Simulation summary

r²SCAN predicts that tetragonal Mn₂Ni₅Al in P4/mmm has a shear modulus of 84 GPa and a Young's modulus of 217 GPa. r²SCAN predicts that La4Rh3Pt9 in Pm-3m has a formation energy of -0.74 eV/atom.